Computed values

Q: What does r²SCAN give for Tb5YN4 [Cm]?
A: The ω_max(Γ) without LO-TO splitting is 433 cm⁻¹, the frequency of the lowest-lying optical mode is 98 cm⁻¹ and the ν(Y) for oscillation in unison with its own images is 175 cm⁻¹.

Task: estimate the r2SCAN+rVV10 result for α-Bi2O2(SeO3).
Answer: ω_max(Γ) without LO-TO splitting 817 cm⁻¹, wavenumber of the most intense Raman band in the 700–1400 cm⁻¹ region 817 cm⁻¹, Raman scattering efficiency of the strongest peak in the 700–1400 cm⁻¹ range 330.6 10⁻⁹ per cm and steradian, area of the most intense Raman band in the 700–1400 cm⁻¹ range as a percentage of the full-spectrum area 14 % and total Raman dS/dΩ (non-LO modes, 700–1400 cm⁻¹) 413.2 10⁻⁹ per cm and steradian